According to PBE0-D3(BJ)//ωB97X-D3(BJ), the gas-phase ion-pair formation e⁻ + MoF4Cl → MoF3Cl⁺ + F⁻ + e⁻ (remark: not checked against measurements) has a thermochemical threshold energy at 0 K of 9.85 eV. According to r²SCAN with HSE06 band edges, Pd_Si in Si₂ON₂ (space group Cmc2₁, #36) has a zero phonon line (hole capture at charge -2) of 3.85 eV, a relaxation energy (hole capture at charge -2) of 0.77 eV, a mean phonon energy (hole capture at charge -2) of 82 meV, a lower bound on the Huang Rhys factor (hole capture at charge -2) of 9.3, a classical barrier to nonradiative capture (hole capture at charge -2) of 3.12 eV and an emission width at 300 K (hole capture at charge -2) of 0.62 eV. According to r²SCAN ΔSCF on r²SCAN+rVV10 geometries, a surface Si atom (bonded to 3 Co and 3 Si, and to Cl of the adsorbate; 0.1 Å below the adsorbate-free surface's top heavy atom) beside reacted AlMe2Cl (split into CH3AlCl (on Co and Si) and CH3 (on Si)) on CoSi₂(111) (bare, Si-Co-Si termination) (surface coverage 0.91 nm⁻²) (remark: its lab check passed, but had no case like this; other products may be lower) has a core-level Si 2p3/2 binding energy (from the Fermi level, calibrated to one measured line) of 99.49 eV, a core-level Si 2p3/2 binding-energy shift (relative to the substrate's own line) of 0.10 eV, an initial-state part of the Si 2p3/2 shift (relative to the substrate's own line) of 0.25 eV and a final-state (screening) part of the Si 2p3/2 shift (relative to the substrate's own line) of -0.15 eV. At the PBEsol ΔSCF on r²SCAN+rVV10 geometries level, an O atom (in C3H7O; bonded to C, and to Si of the surface) of reacted acetone (turned into C3H7O (with H from the slab, on Si)) on Si(100)-(2×1), with one H on each dimer atom (coverage 0.85 per nm²) (remark: other products may be lower) shows a core-level O 1s binding energy (from the vacuum level of the adsorbate-free surface, calibrated to one measured line) of 536.15 eV. According to optB86b-vdW on r²SCAN geometries, Ru migration by the interstitial mechanism in Ta (space group P42/mnm) (remark: the same calculation in r2SCAN missed its lab check) has an energy of the highest saddle above the substitutional guest of 4.21 eV. At the HSE06 on r²SCAN geometries level, SiC (space group P6₃mc, #186) (4H phase, isotropic in-plane tensile strain in (0001), relaxed along the plane normal) (remark: not checked against measurements) shows an ideal biaxial strength (estimated at r2SCAN's peak strain) of 50.8 GPa. According to a collision-limit estimate on ωB97M(2)//PBE0-D3(BJ), the gas-phase reaction WMe6 → WMe5 + Me (remark: not checked against measurements) has a log10 of an upper bound on the high-pressure rate constant in s⁻¹ (200 °C) of 1.7, a log10 of an upper bound on the high-pressure rate constant in s⁻¹ (300 °C) of 4.8 and a log10 of an upper bound on the high-pressure rate constant in s⁻¹ (400 °C) of 7.0. According to optB88-vdW//r²SCAN+rVV10, the reaction O-H* + MoCp2H2 → O-MoH2(C5H5)* + CpH (MoCp2H2 = bis(cyclopentadienyl)dihydridomolybdenum) at a full inhibitor layer of (dimethylamino)trimethylsilane (bound by SiMe3(NMe2) + H* → SiC3H9* + C2H7N; 2.7 per nm²) on amorphous Al2O3 with 7.2 OH per nm² (1.11 nm² cell) (remark: not checked against measurements; from a constrained structure, not a true saddle; one patch of a glass that a learned potential made; the slab has a lower form) has a transition-state energy (relative to the separated reactants) of 3.49 eV, an activation barrier (from the adsorbed state) of 4.35 eV and a shift of the transition-state energy by the inhibitor (inhibited less uninhibited surface, each at its best site) of 3.17 eV. At the r²SCAN+rVV10 level, Ge-doped rocksalt AlN with Ge on 12.5% of cation sites and charge-compensating cation vacancies on 4.17% (fully relaxed, single Al₄₀Ge₆N₄₈ SQS) shows an effective coordination number of Al of 5.9, a mean bond length of Al of 2.019 Å, an effective coordination number of Ge of 5.9, a mean bond length of Ge of 1.995 Å, an effective coordination number of N of 5.7 and a mean bond length of N of 2.016 Å. According to LDA, perovskite-phase BaTiO₃ ((111) film clamped to the lattice of SrRuO3, space group R3m, pseudocubic axes a ≤ b ≤ c) (remark: the same calculation in PBEsol on the r2SCAN+rVV10 structure missed its lab check) has an optical permittivity along a of 6.55, an optical permittivity along b of 6.53 and an optical permittivity along c of 6.53. At the HSE06 level, an O atom (bonded to 2 Si at 1.62 to 1.63 Å with an angle of 131°; 5.9 Å into the amorphous SiO2 from the interface) in a stack of SiO2 on Si0.75Ge0.25(110) strained to Si (remark: one small model of the interface) shows an intrinsic-atomic-orbital (IAO) charge of O (ground state) of -0.92 e. According to PBEsol, Fᵢ in Ni (space group Fm3̄m, #225) (in the energetically most favorable arrangement on its migration route) has a local moment on the solute of 0.1 μB and a change in the total moment from the defect of 0.3 μB.